First-principles data

r2SCAN gives Rb₂Mg₃NpF₁₂ (R-3m) a nearest-neighbour Mg–F distance of 1.95 angstrom, a nearest-neighbour Np–F distance of 2.27 angstrom and a nearest-neighbour Rb–F distance of 2.73 angstrom.
r2SCAN gives Co₆GaAl₅ (Cmmm) a nearest-neighbour Co–Al distance of 2.45 angstrom and a nearest-neighbour Co–Ga distance of 2.46 angstrom.
r2SCAN gives Hf₅In₃ (P4/mmm) a first-neighbor distance r(Hf–Hf) of 3.08 angstrom, a nearest-neighbour Hf–In distance of 3.11 angstrom and a first-neighbor distance r(In–In) of 3.11 angstrom.
r2SCAN+rVV10 predicts that Rb₂TlTeSe (P2₁/m) has a nearest-neighbour Tl–Se distance of 2.69 angstrom, a nearest-neighbour Tl–Te distance of 3.04 angstrom and a nearest-neighbour Rb–Se distance of 3.37 angstrom.
r2SCAN+rVV10 predicts that Ba₂GeBiAs (P2₁/m) has a nearest-neighbour Ge–As distance of 2.39 angstrom, a nearest-neighbour Ge–Bi distance of 2.88 angstrom and a nearest-neighbour Ba–As distance of 3.13 angstrom.
r2SCAN+rVV10 gives NaCuInCl₆ (C2) a nearest-neighbour Cu–Cl distance of 2.32 angstrom, a nearest-neighbour In–Cl distance of 2.45 angstrom and a nearest-neighbour Na–Cl distance of 2.75 angstrom.
r2SCAN predicts that Pb₂(CN₂)Cl₂ (C2/m) has a nearest-neighbour C–N distance of 1.23 angstrom, a nearest-neighbour Pb–N distance of 2.53 angstrom and a nearest-neighbour Pb–Cl distance of 2.95 angstrom.
r2SCAN+rVV10 gives C₆H₁₅CdN₉O₃ (Cc) a nearest-neighbour O–H distance of 0.98 angstrom, a nearest-neighbour N–H distance of 1.02 angstrom, a nearest-neighbour C–H distance of 1.09 angstrom, a first-neighbor distance r(N–N) of 1.30 angstrom, a nearest-neighbour C–N distance of 1.33 angstrom and a nearest-neighbour Cd–N distance of 2.24 angstrom.